Computed values

Formula  Case  Method  Pull-back force on H at 39.58 fs [eV/Å]  Pull-back force on H at 48.86 fs [eV/Å]
H/Si(111) (initially one H atop each surface Si) with 5.2 × 10¹⁴ cm⁻² of added HCl  recoil ejection of H from the surface, single recoil event of 4.203 eV, H knocked outward at 0° to the surface normal, starting 2.27 Å below the highest atom, 1 H-Si bond to the substrate, 1.15 nm² supercell at 0 K  r²SCAN molecular dynamics  -0.06  0.00